{"compound": "SrNbₓTi₁₋ₓO₃ (x = 0.5)", "space_group": "Pm3̄m", "system": "random substitutional alloy", "method": "r²SCAN", "formation enthalpy [eV/atom]": -3.29}
{"compound": "Mo2SeS3", "space_group": "P3m1", "system": "Ni on Mo's site, site 1b at 1/3 2/3 0.49", "method": "r2SCAN+rVV10 with HSE06 band edges", "transition level ε(+/0) measured from the VBM [eV]": 0.16, "transition level ε(+/0) measured down from the CBM [eV]": 1.01, "transition level ε(0/-) measured from the VBM [eV]": 0.72, "transition level ε(0/-) measured down from the CBM [eV]": 0.45}
{"compound": "copper(I) vanadate", "space_group": "I4̄2m", "method": "r²SCAN", "formation enthalpy [eV/atom]": -1.34}
{"compound": "Pd2TiIn", "space_group": "Fm-3m", "system": "(111) surface, ending in half a plane of In over Pd", "method": "r²SCAN", "half the trace of the surface stress tensor (tensile positive) [N/m]": 2.4}
{"compound": "SrBiO2Br", "space_group": "Cmcm", "system": "Br on O's site", "method": "HSE", "remark": "further charges may be stable", "transition level ε(+/-) measured from the VBM [eV]": 3.00, "transition level ε(+/-) measured down from the CBM [eV]": 1.26}
{"compound": "Tm₄O₄(BO₃)Cl", "space_group": "P2₁/c", "system": "chlorine antisite on the oxygen site, 4e Wyckoff site, (x, y, z) = (0.18, 0.12, 0.28)", "method": "HSE", "remark": "4f levels left out", "transition level ε(+/0) measured from the VBM [eV]": 5.62, "transition level ε(+/0) measured down from the CBM [eV]": 0.91, "transition level ε(0/-) measured from the VBM [eV]": 5.75, "transition level ε(0/-) measured down from the CBM [eV]": 0.78}
{"compound": "CeAu₄Cd₂", "space_group": "I4/mmm", "system": "(100)-oriented surface, terminated by a half layer of CeCd₂ over 2 Au", "method": "r²SCAN", "half the trace of the surface stress tensor (tensile positive) [N/m]": 0.5}
{"compound": "La₅O₂NS₄", "space_group": "C2/m", "method": "r²SCAN", "hull distance [meV atom⁻¹]": 3, "E_coh per atom [eV/atom]": 6.30, "mass per unit volume [g/cm^3]": 5.41}
{"compound": "zircon-type hafnium silicate", "system": "silver hopping between interstitial positions, 1+ charge state", "method": "r²SCAN", "remark": "this method missed its lab check", "E_mig for diffusion along [0 0 1] [eV]": 0.03}
{"compound": "La₃BeAlS₇", "space_group": "P6₃", "system": "zirconium at the lanthanum position, growth conditions most conducive to defect formation", "method": "r2SCAN with HSE06 band edges", "defect formation energy at the valence band maximum (q = +1) [eV]": -0.64, "defect formation energy at the valence band maximum (q = 0) [eV]": 1.51, "defect formation energy at the valence band maximum (q = -1) [eV]": 4.28}
{"compound": "PX-phase lead titanate", "system": "neutral lead vacancy, Pb-rich conditions", "method": "r²SCAN", "ΔE_f [eV]": 4.76}
{"compound": "ordered Mg₀.₁₂₅Zn₀.₈₇₅Se", "space_group": "F4̄3m", "system": "neutral selenium vacancy, lattice site 16e, (x, y, z) = (0.13, 0.13, 0.13), at the Se-rich chemical potential", "method": "r²SCAN", "ΔE_f [eV]": 3.81}